formula; space group; system; functional; remark; result
MgHgCdSe3; P3m1; on the lattice of MgHgCdS3; r²SCAN; -; electron effective mass m* 0.10 m0
C5H3I2N; Fmm2; at 2 GPa; r²SCAN+D4; -; hole effective mass m_h* harmonically averaged over directions 0.835 m0
SrGeF6; R-3m; -; SOGGA; -; low-frequency dielectric constant 11.3
Cd2Zn8Se3STe6; Pm; -; Stillinger-Weber (force field); -; lowest q = 0 optical phonon frequency ν_opt (minus sign if imaginary) 36.41 cm-1
Sb2Se2Te; R3m; -; rVV10; -; E_f -0.22 eV atom⁻¹
In2S2Te; Immm; -; r²SCAN; -; E_f -0.52 eV atom⁻¹
PdPt5; C2/m; -; mBEEF; -; N(E) within ~0.2 eV of E_F 1.677 states/eV per atom
AuGa2PSe2; I-4m2; -; PBEsol; -; "reflectance at 589 nm 32.84 %; index of refraction at 589 nm 3.473; 589 nm extinction coefficient 0.823; index of refraction at 193 nm 1.876; 193 nm extinction coefficient 2.611"
Mg2CoCuN2; Pmmm; -; BLYP; -; magnetization M 0.00 Bohr magnetons per atom
Na2TeF6; P-31m; P-31m order with 33% unlike pairs; PET-MAD-S 1.6+D3(BJ) (machine-learned potential); -; E_f -2.20 eV atom⁻¹
NbAg7; Fm-3m; -; HSE06; doubtful: a missing or small moment may come from starting with too little spin, or none; N(E) within ~0.2 eV of E_F 0.939 states/eV per atom
K2NiCl5; I4mm; on the lattice of Rb2NiCl5; mTASK; -; maximum local spin moment 0.930 μB
PdTeI2; P21/m; +1.5% shear strain between [100] and [010]; v2-sregTM; doubtful: this method may have relaxed the cell to another structure than the given one; N(E) within ~0.2 eV of E_F 0.082 states/eV per atom
InGaSSe; -; sheet, -0.75% biaxial strain in its plane; WC; -; hole effective mass m_h* harmonically averaged over directions 0.686 m0
Pb4ZnSeTe4; Cm; -; revM06; -; calculated lowest direct bandgap 2.362 eV
CaYPd2As2; P-3m1; -; PET-OMat-S (machine-learned potential); -; incompressibility 78 GPa